Relaxed structures from a DFT study of Pb on Al's site in Al7BN8 (Cm)

They can include metastable forms and reference structures, such as a clean host or a free molecule. Learned potentials proposed many of the starting structures, and made any amorphous part.

A periodic cell (Al41B6N48Pb, charge -4, net moment 1 μB), relaxed in HSE06 with forces of up to 0.14 eV/Å left:
96
Lattice="9.7657 0 0.0055 4.8829 -9.1373 0.0027 -0.0177 0 -10.5579" pbc="T T T"
Al 4.866 -3.066 -10.549
N 7.994 -3.04 -10.509
Al 9.865 -3.022 -10.522
Al 5.102 -0.016 -10.533
Al 12.444 -7.572 -9.692
Al 2.47 -4.557 -9.69
N 4.708 -7.657 -9.622
N 10.441 -7.592 -9.64
N 5.513 -4.582 -9.644
Al 7.434 -4.599 -9.644
N 10.373 -4.55 -9.627
N 5.484 -1.591 -9.595
Al 7.345 -1.591 -9.602
Al 2.51 -1.461 -9.619
N 10.379 -1.465 -9.628
Pb 7.279 -7.462 -9.536
N 3.055 -4.671 -7.869
Al 4.975 -4.597 -7.862
Al 9.796 -4.56 -7.865
Al 4.829 -7.592 -7.8
Al 9.893 -7.631 -7.835
N 7.938 -1.606 -7.775
Al 4.944 -1.525 -7.829
Al 9.858 -1.507 -7.841
N 3.038 -1.42 -7.751
N 12.687 -7.465 -7.731
N 7.895 -4.326 -7.734
N 8.083 -7.89 -7.388
N 5.703 -9.118 -6.983
N 5.552 -6.108 -6.975
Al 7.427 -6.114 -7.01
N 10.567 -6.06 -7.017
B 12.192 -6.117 -7.018
Al 2.507 -3.087 -6.972
N 5.702 -3.045 -6.997
B 7.354 -3.018 -6.975
N 10.428 -3.042 -6.995
N 5.569 -0.044 -6.963
Al 12.265 -9.115 -6.923
B 2.533 -0.007 -6.855
N 12.721 -6.071 -5.572
N 7.87 -2.996 -5.408
Al 9.765 -9.132 -5.255
Al 9.903 -6.083 -5.253
Al 9.775 -3.053 -5.273
Al 4.992 -3.041 -5.251
N 2.977 -0.078 -5.276
Al 5.013 -9.133 -5.23
N 12.905 -9.089 -5.196
Al 4.83 -6.088 -5.226
N 8.019 -6.06 -5.243
N 3.122 -3.095 -5.233
N 5.525 -7.599 -4.354
Al 7.396 -7.576 -4.359
N 10.405 -7.631 -4.37
N 5.506 -4.567 -4.37
Al 7.371 -4.558 -4.409
N 10.407 -4.537 -4.362
Al 12.333 -7.505 -4.264
Al 2.56 -4.663 -4.282
Al 2.481 -1.619 -4.313
N 10.365 -1.558 -4.338
N 5.493 -1.505 -4.34
Al 7.377 -1.463 -4.341
Al 9.881 -7.609 -2.587
Al 4.872 -7.549 -2.589
Al 4.86 -4.619 -2.6
N 7.941 -4.629 -2.628
Al 9.864 -4.561 -2.584
Al 4.924 -1.563 -2.56
Al 9.82 -1.485 -2.559
N 7.961 -7.467 -2.547
N 3.013 -1.594 -2.502
N 7.914 -1.473 -2.52
N 12.758 -7.972 -2.407
N 2.983 -4.19 -2.433
Al 12.35 -6.069 -1.934
N 10.493 -6.085 -1.79
B 7.428 -5.994 -1.782
N 5.685 -0.048 -1.76
N 5.538 -9.094 -1.706
Al 7.391 -9.081 -1.699
N 5.765 -6.08 -1.705
N 5.53 -3.082 -1.714
Al 7.375 -3.086 -1.695
B 2.456 -2.96 -1.695
N 10.56 -2.996 -1.707
B 7.312 -0.093 -1.711
N 8.078 -5.827 -0.43
N 7.759 -0.129 -0.153
N 12.8 -5.986 -0.114
N 2.986 -2.989 -0.083
Al 4.897 -6.075 -0.011
Al 9.881 -6.072 -0.042
N 3.27 -0.103 -0.043
Al 9.644 -0.039 -0.031

A periodic cell (Al41B6N48Pb, charge +1), relaxed in DD-RSH-CAM:
96
Lattice="9.7657 0 0.0055 4.8829 -9.1373 0.0027 -0.0177 0 -10.5579" pbc="T T T"
N 12.836 -6.088 -10.542
N 8.019 -3.017 -10.539
Al 9.893 -3.039 -10.538
N 5.271 -7.634 -9.632
Pb 7.389 -7.636 -9.618
N 10.33 -7.591 -9.631
Al 12.242 -7.582 -9.64
Al 2.479 -4.602 -9.638
N 5.491 -4.559 -9.639
N 10.373 -4.578 -9.625
Al 7.368 -4.476 -9.642
Al 2.491 -1.56 -9.65
N 5.501 -1.571 -9.624
Al 7.369 -1.559 -9.629
N 10.38 -1.485 -9.638
Al 4.955 -4.586 -7.855
Al 4.956 -1.522 -7.851
Al 9.847 -1.533 -7.852
Al 4.876 -7.603 -7.806
Al 9.918 -7.627 -7.806
N 12.75 -7.491 -7.779
N 3.038 -4.704 -7.8
Al 9.838 -4.552 -7.849
N 7.92 -4.453 -7.801
N 7.928 -1.656 -7.795
N 3.034 -1.394 -7.8
N 7.99 -7.758 -7.587
N 5.711 -9.127 -7.01
N 5.543 -6.103 -6.995
N 10.594 -6.074 -6.995
B 12.21 -6.083 -6.976
Al 2.501 -3.054 -6.982
N 5.712 -3.055 -7.015
B 7.334 -3.04 -6.986
N 10.43 -3.043 -6.994
N 5.553 -0.025 -6.979
Al 7.381 -0.025 -6.963
Al 7.377 -6.057 -6.918
B 2.458 -0.024 -6.929
N 12.747 -6.095 -5.399
N 7.863 -3.046 -5.41
N 2.976 -0.023 -5.376
Al 4.878 -6.093 -5.27
N 3.14 -3.057 -5.267
Al 5.015 -3.05 -5.26
Al 9.762 -3.047 -5.281
Al 4.881 -0.013 -5.268
N 8.026 -0.003 -5.251
N 8.021 -6.081 -5.219
Al 9.898 -6.087 -5.239
Al 0.134 -0.004 -5.248
Al 12.261 -7.653 -4.367
N 5.501 -7.591 -4.354
Al 7.378 -7.582 -4.357
N 10.378 -7.644 -4.361
N 5.496 -4.595 -4.36
Al 7.373 -4.586 -4.364
Al 2.498 -4.539 -4.374
N 10.385 -4.538 -4.358
Al 2.491 -1.585 -4.372
N 10.379 -1.554 -4.356
N 5.504 -1.508 -4.359
Al 7.382 -1.492 -4.368
Al 4.965 -7.628 -2.58
Al 9.844 -7.606 -2.586
Al 4.961 -4.551 -2.585
Al 9.846 -4.576 -2.588
Al 4.963 -1.548 -2.59
Al 9.846 -1.518 -2.581
N 12.813 -7.749 -2.52
N 7.922 -7.487 -2.51
N 7.921 -4.682 -2.534
N 3.045 -4.445 -2.528
N 3.043 -1.683 -2.542
N 7.93 -1.391 -2.522
B 7.347 -6.047 -1.765
Al 2.504 -0.041 -1.764
N 5.724 -0.005 -1.764
N 5.712 -6.088 -1.729
N 10.438 -6.092 -1.74
Al 12.268 -6.095 -1.724
B 2.462 -3.067 -1.735
N 10.6 -3.05 -1.734
N 5.553 -3.047 -1.713
Al 7.39 -3.033 -1.703
N 0.669 -0.003 -1.71
B 7.337 -0.005 -1.747
N 7.936 -5.934 -0.23
N 2.994 -3.079 -0.129
N 3.225 -0.166 -0.076
N 7.824 -0.006 -0.125
Al 4.942 -6.057 -0.004
Al 9.838 -6.055 -0.021
Al 4.89 -3.053 -0.003
Al 5.106 -0.037 -0.002
Al 9.703 -0.037 -0.022

A periodic cell (Al41B6N48Pb, net moment 1 μB), relaxed in DD-RSH-CAM with forces of up to 0.15 eV/Å left:
96
Lattice="9.7657 0 0.0055 4.8829 -9.1373 0.0027 -0.0177 0 -10.5579" pbc="T T T"
N 8.013 -3.008 -10.541
Al 9.886 -3.042 -10.535
Al 5.06 -0.019 -10.549
Al 7.379 -4.504 -9.669
N 5.173 -7.656 -9.641
N 10.352 -7.586 -9.626
Al 12.276 -7.582 -9.644
Pb 7.376 -7.527 -9.558
Al 2.475 -4.594 -9.638
N 5.491 -4.565 -9.648
N 10.372 -4.58 -9.626
N 5.492 -1.567 -9.627
Al 7.36 -1.557 -9.637
Al 2.495 -1.528 -9.644
N 10.38 -1.49 -9.639
Al 4.966 -4.598 -7.862
Al 9.835 -4.56 -7.853
Al 4.956 -1.533 -7.852
Al 9.857 -1.534 -7.854
Al 4.873 -7.615 -7.815
Al 9.916 -7.65 -7.796
N 12.743 -7.488 -7.76
N 3.044 -4.712 -7.8
N 7.921 -4.447 -7.8
N 7.934 -1.652 -7.804
N 3.044 -1.419 -7.788
N 8.044 -7.833 -7.438
N 5.714 -9.135 -6.998
N 5.548 -6.115 -7
N 10.596 -6.082 -6.996
B 12.208 -6.1 -6.977
Al 2.505 -3.064 -6.982
N 5.716 -3.064 -7.018
N 10.433 -3.05 -6.997
B 7.341 -3.046 -6.995
N 5.57 -0.051 -6.969
Al 7.39 -0.03 -6.96
Al 7.392 -6.097 -6.939
B 2.488 -0.019 -6.884
N 12.751 -6.101 -5.395
N 7.864 -3.039 -5.424
Al 4.883 -6.099 -5.278
N 3.136 -3.063 -5.261
Al 5.01 -3.052 -5.265
Al 9.762 -3.053 -5.287
N 2.974 -0.058 -5.317
Al 4.875 -0.022 -5.265
N 8.014 -6.075 -5.22
Al 9.888 -6.094 -5.246
Al 0.139 -0.011 -5.245
N 8.029 -0.007 -5.245
Al 12.263 -7.655 -4.366
N 5.501 -7.594 -4.356
Al 7.382 -7.586 -4.357
N 10.381 -7.65 -4.368
N 5.489 -4.596 -4.368
Al 7.365 -4.576 -4.393
Al 2.5 -4.547 -4.375
N 10.39 -4.543 -4.367
N 5.504 -1.517 -4.353
Al 7.381 -1.495 -4.367
Al 2.485 -1.602 -4.343
N 10.372 -1.566 -4.349
Al 4.969 -7.623 -2.58
Al 9.841 -7.606 -2.592
N 7.92 -4.639 -2.593
Al 9.84 -4.572 -2.598
Al 4.961 -4.548 -2.589
Al 4.956 -1.545 -2.582
Al 9.841 -1.517 -2.577
N 12.815 -7.745 -2.522
N 7.928 -7.485 -2.531
N 3.046 -4.436 -2.53
N 3.037 -1.681 -2.521
N 7.924 -1.387 -2.525
N 10.448 -6.09 -1.762
B 7.368 -6.005 -1.786
N 5.714 -0.002 -1.76
N 5.709 -6.078 -1.74
Al 12.27 -6.088 -1.732
B 2.462 -3.056 -1.725
N 10.596 -3.051 -1.732
N 5.551 -3.045 -1.713
Al 7.39 -3.029 -1.709
N 0.666 -0.003 -1.716
Al 2.506 -0.018 -1.737
B 7.328 -0.009 -1.735
N 7.979 -5.843 -0.36
N 2.992 -3.067 -0.123
N 7.814 -0.017 -0.145
Al 4.934 -6.069 -0.007
Al 9.833 -6.058 -0.039
N 12.841 -6.07 0.005
Al 4.887 -3.054 -0.001
N 3.203 -0.116 -0.046
Al 9.698 -0.042 -0.026

A periodic cell (Al41B6N48Pb, charge -1), relaxed in DD-RSH-CAM with forces of up to 0.12 eV/Å left:
96
Lattice="9.7657 0 0.0055 4.8829 -9.1373 0.0027 -0.0177 0 -10.5579" pbc="T T T"
Al 4.858 -6.088 -10.542
N 8.009 -3.014 -10.542
Al 9.882 -3.043 -10.534
Al 5.102 -0.01 -10.546
N 5.491 -4.581 -9.651
Al 7.389 -4.53 -9.692
Al 2.512 -1.514 -9.661
N 10.386 -1.481 -9.652
N 4.706 -7.687 -9.621
Pb 7.264 -7.576 -9.579
N 10.408 -7.585 -9.623
Al 12.433 -7.58 -9.645
Al 2.457 -4.572 -9.636
N 10.365 -4.567 -9.615
N 5.489 -1.585 -9.622
Al 7.344 -1.574 -9.642
Al 4.964 -4.602 -7.867
Al 4.953 -1.534 -7.855
Al 9.868 -1.51 -7.864
Al 4.824 -7.602 -7.805
Al 9.94 -7.648 -7.806
N 3.046 -4.693 -7.804
Al 9.831 -4.553 -7.849
N 7.915 -4.462 -7.807
N 7.942 -1.641 -7.813
N 3.047 -1.409 -7.796
N 12.693 -7.459 -7.667
N 8.104 -7.803 -7.434
N 5.72 -9.106 -7.003
N 5.544 -6.114 -6.992
N 10.583 -6.062 -6.981
Al 2.504 -3.051 -6.994
N 5.715 -3.07 -7.019
B 7.337 -3.062 -7.001
N 10.428 -3.034 -7
N 5.572 -0.066 -6.967
B 7.403 -9.101 -6.891
Al 7.397 -6.12 -6.936
B 12.186 -6.117 -6.948
Al 7.382 -0.027 -6.948
N 12.745 -6.088 -5.366
N 7.859 -3.043 -5.433
Al 4.876 -6.096 -5.27
N 3.129 -3.057 -5.269
Al 5.003 -3.053 -5.267
Al 9.758 -3.048 -5.291
N 2.968 -0.049 -5.31
Al 4.866 -0.015 -5.275
N 8 -6.068 -5.206
Al 9.873 -6.092 -5.245
Al 0.142 -0.002 -5.249
N 8.031 -0.011 -5.235
Al 12.262 -7.653 -4.359
N 10.378 -7.648 -4.374
N 5.483 -4.592 -4.359
Al 7.357 -4.572 -4.386
Al 2.49 -4.537 -4.372
N 10.378 -4.536 -4.367
Al 2.48 -1.595 -4.352
N 10.368 -1.561 -4.355
N 5.495 -1.518 -4.359
Al 7.373 -1.5 -4.375
N 5.5 -7.589 -4.346
Al 7.38 -7.581 -4.344
Al 4.97 -7.621 -2.565
Al 9.835 -7.611 -2.596
Al 4.961 -4.559 -2.574
N 7.911 -4.633 -2.592
Al 9.825 -4.574 -2.594
Al 4.94 -1.55 -2.585
Al 9.839 -1.518 -2.581
N 12.819 -7.742 -2.526
N 7.927 -7.49 -2.524
N 3.045 -4.426 -2.541
N 3.024 -1.688 -2.537
N 7.921 -1.408 -2.547
N 10.443 -6.094 -1.785
Al 12.257 -6.08 -1.754
N 5.701 -0.011 -1.787
N 5.712 -6.086 -1.703
B 7.398 -6.003 -1.735
B 2.459 -3.055 -1.73
N 10.589 -3.053 -1.734
N 5.546 -3.046 -1.711
Al 7.386 -3.032 -1.708
N 0.666 -0.006 -1.704
Al 2.516 -0.024 -1.727
B 7.304 -0.044 -1.74
N 8.043 -5.843 -0.343
N 7.748 -0.084 -0.207
N 2.987 -3.06 -0.131
N 3.265 -0.148 -0.075
Al 9.866 -6.071 -0.035
N 12.782 -6.004 -0.032
Al 4.879 -3.062 0.002
Al 9.626 -0.064 -0.037

A periodic cell (Al41B6N48Pb, charge -2, net moment 1 μB), relaxed in DD-RSH-CAM with forces of up to 0.16 eV/Å left:
96
Lattice="9.7657 0 0.0055 4.8829 -9.1373 0.0027 -0.0177 0 -10.5579" pbc="T T T"
Al 5.128 -0.025 -10.551
Al 4.871 -6.097 -10.547
Al 9.882 -3.05 -10.535
N 8.011 -3.043 -10.538
N 5.503 -4.591 -9.656
Al 7.423 -4.594 -9.666
Al 2.523 -1.498 -9.664
N 10.394 -1.49 -9.655
N 4.678 -7.684 -9.613
N 10.443 -7.607 -9.632
Al 12.443 -7.585 -9.644
Pb 7.288 -7.522 -9.558
Al 2.458 -4.576 -9.638
N 10.366 -4.571 -9.622
N 5.506 -1.6 -9.62
Al 7.36 -1.588 -9.643
Al 4.977 -4.604 -7.873
Al 9.799 -4.572 -7.86
Al 4.955 -1.535 -7.857
Al 9.867 -1.52 -7.866
Al 4.835 -7.611 -7.804
Al 9.897 -7.643 -7.828
N 3.052 -4.702 -7.805
N 7.895 -4.349 -7.756
N 7.948 -1.61 -7.818
N 3.049 -1.439 -7.795
N 12.703 -7.455 -7.656
N 8.083 -7.893 -7.403
N 5.713 -9.131 -6.994
N 5.558 -6.119 -7.003
Al 7.43 -6.127 -7.027
N 10.586 -6.071 -6.984
B 12.189 -6.125 -6.952
Al 2.5 -3.07 -6.998
N 5.704 -3.06 -7.014
B 7.344 -3.048 -6.998
N 10.426 -3.049 -7.005
N 5.57 -0.06 -6.974
Al 7.379 -0.015 -6.953
B 2.518 -0.005 -6.878
N 12.752 -6.092 -5.365
N 7.859 -3.024 -5.423
Al 4.887 -6.101 -5.285
N 7.999 -6.073 -5.252
Al 9.869 -6.098 -5.257
N 3.123 -3.067 -5.267
Al 4.996 -3.052 -5.272
Al 9.756 -3.055 -5.296
N 2.967 -0.079 -5.288
Al 4.862 -0.019 -5.283
Al 0.136 -0.015 -5.249
N 8.026 -0.013 -5.232
N 10.379 -7.651 -4.38
Al 12.263 -7.654 -4.361
N 5.501 -7.598 -4.36
Al 7.383 -7.588 -4.378
N 5.483 -4.595 -4.373
Al 7.359 -4.574 -4.426
Al 2.49 -4.547 -4.373
N 10.379 -4.546 -4.37
N 5.491 -1.52 -4.356
Al 7.37 -1.502 -4.37
Al 2.476 -1.611 -4.339
N 10.365 -1.573 -4.35
Al 4.975 -7.627 -2.576
Al 9.837 -7.616 -2.601
N 7.929 -7.499 -2.561
Al 4.962 -4.564 -2.586
N 7.91 -4.625 -2.639
Al 9.821 -4.586 -2.596
Al 4.94 -1.554 -2.58
Al 9.841 -1.525 -2.576
N 12.826 -7.744 -2.533
N 3.046 -4.432 -2.545
N 3.024 -1.697 -2.53
N 7.925 -1.416 -2.546
N 10.445 -6.103 -1.78
Al 12.257 -6.086 -1.751
B 7.401 -6.005 -1.786
N 5.716 -0.017 -1.795
N 5.705 -6.09 -1.729
B 2.465 -3.058 -1.725
N 5.549 -3.054 -1.716
Al 7.392 -3.051 -1.708
N 10.589 -3.062 -1.736
B 7.317 -0.058 -1.742
N 0.673 -0.01 -1.71
Al 2.526 -0.015 -1.718
N 8.036 -5.844 -0.436
N 7.769 -0.099 -0.217
N 2.992 -3.062 -0.133
N 3.306 -0.151 -0.085
Al 9.835 -6.089 -0.018
N 12.791 -6.003 -0.037
Al 4.891 -3.072 0.003
Al 9.654 -0.055 -0.03

A periodic cell (Al41B6N48Pb, charge -3), relaxed in DD-RSH-CAM with forces of up to 0.11 eV/Å left:
96
Lattice="9.7657 0 0.0055 4.8829 -9.1373 0.0027 -0.0177 0 -10.5579" pbc="T T T"
N 8.028 -3.03 -10.551
Al 4.803 -3.049 -10.541
Al 5.08 -0.006 -10.54
N 4.758 -7.631 -9.681
N 10.421 -7.574 -9.655
Al 12.433 -7.524 -9.684
N 5.505 -4.568 -9.656
Al 7.396 -4.54 -9.683
Al 7.342 -1.591 -9.659
N 10.393 -1.476 -9.66
N 10.378 -4.549 -9.627
Al 2.517 -4.389 -9.564
Al 2.58 -1.689 -9.575
N 5.5 -1.566 -9.641
Pb 7.292 -7.668 -9.469
Al 4.918 -4.592 -7.877
Al 9.866 -4.534 -7.858
Al 4.992 -1.531 -7.856
Al 9.788 -1.537 -7.898
Al 4.722 -7.556 -7.847
Al 10.141 -7.623 -7.796
N 7.937 -4.482 -7.807
N 7.882 -1.752 -7.838
N 12.612 -7.454 -7.736
N 3.037 -4.862 -7.698
N 3.143 -1.114 -7.599
N 8.305 -7.713 -7.335
Al 2.582 -2.996 -7.215
N 5.106 -9.108 -7.039
N 5.563 -6.122 -7.011
B 12.209 -6.091 -6.976
N 10.604 -6.022 -6.958
N 5.724 -3.089 -7.018
B 7.335 -3.064 -7.044
N 10.463 -3.006 -7.032
Al 7.424 -6.106 -6.923
N 5.699 -0.078 -6.949
Al 7.56 -0.053 -6.945
B 7.987 -9.025 -6.787
N 3.131 -3.041 -5.363
N 7.89 -3.035 -5.427
Al 4.933 -9.122 -5.253
N 7.979 -9.119 -5.267
Al 4.898 -6.104 -5.283
Al 9.87 -6.079 -5.256
N 12.778 -6.122 -5.341
Al 4.991 -3.055 -5.292
Al 9.8 -3.022 -5.328
N 7.999 -6.048 -5.176
Al 5.026 -0.004 -5.238
N 7.954 -0.003 -5.137
Al 2.505 -4.528 -4.461
N 5.5 -4.585 -4.377
Al 7.37 -4.548 -4.381
N 10.388 -4.521 -4.394
Al 2.509 -1.572 -4.441
N 10.392 -1.523 -4.39
N 5.52 -7.6 -4.346
Al 7.402 -7.564 -4.319
N 10.393 -7.605 -4.337
Al 12.265 -7.622 -4.309
N 5.514 -1.548 -4.342
Al 7.377 -1.524 -4.349
Al 4.977 -7.613 -2.563
Al 9.837 -7.592 -2.572
N 7.92 -4.635 -2.581
Al 9.833 -4.556 -2.624
Al 4.959 -4.542 -2.601
N 3.05 -4.434 -2.641
N 3.031 -1.65 -2.628
Al 4.936 -1.549 -2.582
Al 9.854 -1.505 -2.611
N 12.825 -7.717 -2.482
N 7.931 -7.492 -2.495
N 7.934 -1.41 -2.529
N 10.44 -6.064 -1.779
B 2.482 -3.048 -1.823
N 10.572 -3.038 -1.794
N 5.708 -0.002 -1.781
N 5.71 -6.069 -1.726
B 7.397 -6.023 -1.717
Al 12.261 -6.021 -1.739
N 5.549 -3.043 -1.707
Al 7.39 -3.038 -1.7
Al 2.52 -0.054 -1.707
N 0.672 -0.002 -1.716
B 7.32 -0.033 -1.717
N 2.966 -3.057 -0.389
N 8.006 -5.893 -0.315
N 7.772 -0.077 -0.198
Al 4.873 -6.036 -0.013
Al 9.865 -6.049 -0.024
N 12.785 -5.912 -0.015
Al 9.936 -3.03 -0.003
N 3.25 -0.214 -0.047
Al 9.657 -0.054 -0.036

A periodic cell (Al41B6N48Pb, charge -4, net moment 1 μB), relaxed in DD-RSH-CAM with forces of up to 0.22 eV/Å left:
96
Lattice="9.7657 0 0.0055 4.8829 -9.1373 0.0027 -0.0177 0 -10.5579" pbc="T T T"
Al 4.866 -3.064 -10.55
N 7.993 -3.04 -10.511
Al 9.864 -3.022 -10.523
Al 5.1 -0.017 -10.535
Al 12.446 -7.572 -9.691
Al 2.47 -4.555 -9.69
N 4.703 -7.657 -9.623
N 10.438 -7.593 -9.64
N 5.51 -4.58 -9.645
Al 7.43 -4.596 -9.647
N 10.374 -4.547 -9.627
N 5.487 -1.59 -9.596
Al 7.345 -1.59 -9.606
Al 2.509 -1.464 -9.623
N 10.378 -1.466 -9.628
Pb 7.289 -7.465 -9.538
N 3.054 -4.668 -7.868
Al 4.974 -4.597 -7.863
Al 9.799 -4.559 -7.865
Al 4.826 -7.59 -7.803
Al 9.896 -7.631 -7.832
N 7.939 -1.605 -7.779
Al 4.948 -1.525 -7.831
Al 9.858 -1.507 -7.841
N 3.042 -1.421 -7.755
N 12.687 -7.468 -7.729
N 7.898 -4.331 -7.736
N 8.085 -7.887 -7.388
N 5.701 -9.118 -6.982
N 5.549 -6.108 -6.975
Al 7.424 -6.116 -7.005
N 10.565 -6.06 -7.015
B 12.192 -6.119 -7.013
Al 2.507 -3.085 -6.972
N 5.701 -3.046 -6.997
B 7.355 -3.021 -6.974
N 10.429 -3.041 -6.995
N 5.57 -0.044 -6.962
Al 12.264 -9.117 -6.922
B 2.536 -0.004 -6.855
N 12.722 -6.071 -5.568
N 7.873 -2.998 -5.406
Al 9.766 -9.133 -5.255
Al 9.9 -6.083 -5.252
Al 9.776 -3.051 -5.273
Al 4.993 -3.041 -5.251
N 2.981 -0.077 -5.276
Al 5.012 -9.134 -5.23
N 12.904 -9.092 -5.197
Al 4.83 -6.088 -5.223
N 8.016 -6.061 -5.24
N 3.122 -3.093 -5.234
N 5.525 -7.602 -4.354
Al 7.394 -7.577 -4.357
N 10.403 -7.631 -4.37
N 5.507 -4.565 -4.371
Al 7.37 -4.559 -4.407
N 10.404 -4.538 -4.363
Al 12.33 -7.509 -4.266
Al 2.557 -4.66 -4.285
Al 2.482 -1.616 -4.315
N 10.367 -1.557 -4.338
N 5.494 -1.506 -4.341
Al 7.377 -1.465 -4.342
Al 4.874 -7.55 -2.589
Al 9.881 -7.607 -2.587
Al 4.862 -4.617 -2.601
N 7.94 -4.627 -2.628
Al 9.863 -4.562 -2.586
Al 4.926 -1.561 -2.561
Al 9.821 -1.486 -2.56
N 7.961 -7.471 -2.546
N 3.015 -1.594 -2.506
N 7.915 -1.473 -2.523
N 12.758 -7.968 -2.408
N 2.984 -4.194 -2.435
Al 12.347 -6.068 -1.927
N 10.492 -6.085 -1.79
B 7.427 -5.993 -1.778
N 5.685 -0.046 -1.759
N 5.537 -9.097 -1.706
Al 7.39 -9.086 -1.699
N 5.762 -6.079 -1.703
N 5.531 -3.08 -1.714
Al 7.375 -3.083 -1.697
B 2.457 -2.963 -1.697
N 10.559 -2.998 -1.708
B 7.313 -0.089 -1.711
N 8.079 -5.826 -0.428
N 7.762 -0.129 -0.152
N 12.799 -5.986 -0.11
N 2.989 -2.99 -0.083
Al 4.894 -6.076 -0.008
Al 9.881 -6.068 -0.042
N 3.269 -0.105 -0.044
Al 9.643 -0.036 -0.029

A periodic cell (Al41B6N48Pb, charge -5), relaxed in DD-RSH-CAM with forces of up to 0.23 eV/Å left:
96
Lattice="9.7657 0 0.0055 4.8829 -9.1373 0.0027 -0.0177 0 -10.5579" pbc="T T T"
Al 4.884 -3.076 -10.551
N 8.005 -3.067 -10.509
Al 9.874 -3.029 -10.53
Al 5.133 -0.031 -10.545
N 10.471 -7.609 -9.656
Al 12.454 -7.576 -9.695
Al 2.481 -4.559 -9.699
N 5.531 -4.595 -9.656
N 4.645 -7.665 -9.625
Pb 7.299 -7.45 -9.553
Al 7.476 -4.652 -9.612
N 10.391 -4.544 -9.639
N 5.505 -1.604 -9.596
Al 7.361 -1.607 -9.608
Al 2.524 -1.458 -9.636
N 10.391 -1.472 -9.638
Al 9.844 -7.6 -7.864
N 3.075 -4.666 -7.882
Al 4.997 -4.592 -7.875
Al 9.755 -4.595 -7.889
Al 4.84 -7.597 -7.817
N 7.942 -1.566 -7.781
Al 4.945 -1.514 -7.836
Al 9.857 -1.518 -7.849
N 3.04 -1.443 -7.764
N 12.7 -7.456 -7.72
N 7.874 -4.23 -7.701
N 8.051 -7.95 -7.402
Al 7.471 -6.106 -7.103
N 5.575 -6.111 -7.002
N 10.586 -6.063 -7.015
B 12.204 -6.128 -7.013
Al 2.504 -3.103 -6.986
N 10.425 -3.06 -7.009
N 5.688 -3.025 -6.993
B 7.355 -2.984 -6.967
N 0.809 -0.001 -6.985
N 5.561 -0.023 -6.978
Al 12.257 -9.091 -6.929
B 2.526 -0.037 -6.864
N 12.743 -6.067 -5.577
N 7.874 -2.975 -5.396
Al 9.769 -9.129 -5.268
Al 4.854 -6.09 -5.26
N 8.023 -6.063 -5.288
Al 9.906 -6.085 -5.268
Al 9.779 -3.056 -5.286
Al 4.985 -3.038 -5.258
N 2.984 -0.092 -5.276
N 12.898 -9.086 -5.196
N 3.116 -3.1 -5.239
Al 0.122 -0.003 -5.24
N 5.526 -7.603 -4.37
Al 7.4 -7.579 -4.395
N 10.41 -7.629 -4.377
N 5.51 -4.569 -4.387
Al 7.377 -4.561 -4.443
N 10.409 -4.543 -4.368
Al 12.339 -7.496 -4.265
Al 2.563 -4.672 -4.287
Al 2.483 -1.623 -4.318
N 10.369 -1.561 -4.343
N 5.493 -1.504 -4.345
Al 7.377 -1.46 -4.339
N 7.941 -4.63 -2.663
Al 4.889 -7.567 -2.597
Al 9.886 -7.611 -2.595
N 7.965 -7.481 -2.582
Al 4.874 -4.613 -2.61
Al 9.864 -4.574 -2.591
Al 4.932 -1.562 -2.563
Al 9.83 -1.496 -2.564
N 3.022 -1.601 -2.513
N 7.926 -1.485 -2.527
N 12.776 -7.978 -2.413
N 2.997 -4.195 -2.443
Al 12.345 -6.072 -1.932
N 10.491 -6.093 -1.786
B 7.433 -5.999 -1.815
N 5.702 -0.051 -1.774
N 5.552 -9.108 -1.711
Al 7.408 -9.086 -1.699
N 5.752 -6.085 -1.73
N 5.544 -3.082 -1.721
Al 7.389 -3.1 -1.697
B 2.475 -2.969 -1.702
N 10.566 -3.006 -1.716
B 7.333 -0.099 -1.716
N 8.072 -5.838 -0.488
N 7.773 -0.153 -0.169
N 12.809 -5.983 -0.125
N 3.003 -2.993 -0.093
N 3.317 -0.124 -0.064
Al 4.908 -6.095 -0.012
Al 9.856 -6.078 -0.023
Al 9.656 -0.035 -0.029
